Calculated properties

When La2O2(SO4) in C2/c is calculated with r²SCAN+rVV10, the total magnetic moment per atom is 0.00 μB/atom.

When PbS in Pnma is calculated with HSE06+D3, the total magnetic moment per atom is 0.00 μB/atom.

We ran r2SCAN meta-GGA on Y4GeS3 in Cmmm and found that its total magnetic moment per atom is 0.00 μB/atom.

When ScSbTe3 in Pnma is calculated with HSE06+D3, the total magnetic moment per atom is 0.00 μB/atom.

We ran r2SCAN meta-GGA on RaY2NiO5 in Immm and found that its total magnetic moment per atom is 0.00 μB/atom.

We ran HSE06 hybrid DFT on K4ZnW3O12 in P212121 and found that its total magnetic moment per atom is 0.00 μB/atom.

We ran r²SCAN+U on Mg2Nb2VO8 in C2/c and found that its total magnetic moment per atom is 0.00 μB/atom.

We ran r2SCAN meta-GGA on TiGeO4 in I41md and found that its total magnetic moment per atom is 0.00 μB/atom.

When Sr2GaIrO6 in C2/m is calculated with r2SCAN meta-GGA (remark: the magnetic order is undecided), the total magnetic moment per atom is 0.20 μB/atom.

When LiCuAl2S4 in I-4 is calculated with r2SCAN meta-GGA, the total magnetic moment per atom is 0.00 μB/atom.

When Ta2Mo in I4/mmm is calculated with r²SCAN+rVV10, the total magnetic moment per atom is 0.00 μB/atom.

We ran HSE06 hybrid DFT on huntite-type NdGa3(BO3)4 (remark: 4f moments left out) and found that its total magnetic moment per atom is 0.00 μB/atom.

We ran r2SCAN meta-GGA on Mn6Co5Ge in Pmmm and found that its total magnetic moment per atom is 1.58 μB/atom.

When U2Co2In in P4/mbm is calculated with r2SCAN meta-GGA, the total magnetic moment per atom is 0.63 μB/atom.

When HfAg in P4/nmm is calculated with r2SCAN meta-GGA, the total magnetic moment per atom is 0.00 μB/atom.

When CdZnSe2 in P-4m2 is calculated with r2SCAN meta-GGA, the total magnetic moment per atom is 0.00 μB/atom.

We ran r2SCAN meta-GGA on NdCd12 in I4/mmm (remark: 4f moments left out) and found that its total magnetic moment per atom is 0.00 μB/atom.

We ran HSE06 hybrid DFT on Sc2GaTe in Cmcm and found that its total magnetic moment per atom is 0.00 μB/atom.

We ran r²SCAN+rVV10 on YPd5Al2 in I4/mmm and found that its total magnetic moment per atom is 0.00 μB/atom.

When Ba3Cr2O8 in R-3m is calculated with r2SCAN meta-GGA (remark: the magnetic order is undecided), the total magnetic moment per atom is 0.00 μB/atom.

We ran r2SCAN meta-GGA on SrBON in P21/c and found that its total magnetic moment per atom is 0.00 μB/atom.

When Th5Ge4As in Immm is calculated with r2SCAN meta-GGA, the total magnetic moment per atom is 0.00 μB/atom.

We ran r²SCAN+U on Cu2Al6O5(BO3)4 in Cm and found that its total magnetic moment per atom is 0.00 μB/atom.

We ran r2SCAN meta-GGA on SrTa7O9 in P4/mmm and found that its total magnetic moment per atom is 0.00 μB/atom.